Computed values

At the r2SCAN+D3(BJ) level, 1T-VS2 in P-3m1 (-1.2% uniaxial strain along [11-20]) shows a lowest optical-branch frequency at the BZ center (negative for an imaginary mode) of 144.8 cm⁻¹.